Calculated properties

RPBE//r²SCAN+rVV10 predicts that the reaction O-Ta(NMe2)3(OH)* + H2O → O-Ta(NMe2)2(OH)2* + HNMe2 (co-reactant's ligand exchange; following O-H* + Ta(NMe2)5 → O-Ta(NMe2)4* + HNMe2 and then O-Ta(NMe2)4* + H2O → O-Ta(NMe2)3(OH)* + HNMe2; the grafted Ta is bonded to one O of the surface) on SiO2(101) (α-cristobalite, 4.9 single silanols/nm²) (lateral cell size 1.63 nm²) (remark: r2SCAN+rVV10 missed its lab check on barriers) has a transition-state energy above the adsorbed reactants of 0.78 eV, an E(TS) − E(separated reactants) of 0.38 eV, a backward activation energy from the adsorbed product complex of 1.17 eV and an overall barrier Eb (biggest climb from any state to a downstream state, up to and including desorption) of 0.78 eV.